Crystal; Case; Theory; Remark; Surface energy (mean of both faces) [J/m2]; Energy relative to the bulk monoclinic (P21/c) phase [meV per cation]; Magnitude of the difference between its faces' vacuum levels [eV]
free-standing (011) slab of monoclinic (P21/c) HfO2 with 10 cation layers; bare; PBEsol on r²SCAN+rVV10 geometries; not checked against measurements; 1.64; 380.4; 0.00